Simulation summary

| compound | symmetry | case | theory | remark | result |
|---|---|---|---|---|---|
| amorphous indium zinc oxide with an atomic In:Zn ratio of 2:1 | - | Zn atom (bonded to 4 O; 3.16 Å from the defect) at an O vacancy holding one H (charge +1; as H on metal; the missing O was bonded to 3 In; nearest metals In at 2.1 Å, In at 2.2 Å, In at 2.5 Å, Zn at 3.1 Å and Zn at 3.1 Å) | LAK on r²SCAN geometries | such values missed their lab check; a learned potential made the glass | ⁶⁷Zn quadrupole coupling constant (C_Q) -16.5 MHz |
| Ti-alloyed polar Pca2₁ HfO₂ with Ti on 12.5% of cation sites | - | (111) thin film, in-plane biaxial strain +2%, one Hf₂₈Ti₄O₆₄ quasirandom supercell, homogeneous ferroelectric switching along the Pbcm path in which O²⁻ penetrates the cation planes | r²SCAN+rVV10 | this method missed its lab check; real films switch at far lower fields | intrinsic coercive field from max. dE/dP along the path, forward switching 15.0 MV/cm; Ec (intrinsic, max. path slope, backward) 16.1 MV/cm |
| bare Cu(110) | - | surface Cu atom (bonded to 7 Cu, and to Zn of the adsorbate; level with the adsorbate-free surface's top heavy atom; one of 4 alike) beside the adsorbed product of the step ZnEt2 → ZnEt* + Et*, coverage 0.93 per nm² | r²SCAN ΔSCF on r²SCAN+rVV10 geometries | its lab check passed, but had no case like this; the product may have lower forms | BE(Cu 2p3/2) relative to the Fermi edge with single-line experimental calibration 932.54 eV; ΔEB(Cu 2p3/2) relative to the substrate line -0.26 eV; initial-state contribution to the Cu 2p3/2 core-level shift relative to the substrate peak -0.49 eV; Cu 2p3/2 core-level shift from the substrate line (final-state part only) 0.23 eV |
| elemental ruthenium | P6_3/mmc | interstitial H paired with F sitting off-centre in the Ru vacancy, 96-site cell, pair separation 2.05 Å, no common host neighbours, F with 3 and H with 3 Ru neighbours | DFT-r2SCAN | not checked against measurements; may include binding to the vacancy beside F; the interaction reaches far, so further shells and periodic images may matter | binding energy (positive for attraction) 0.468 eV |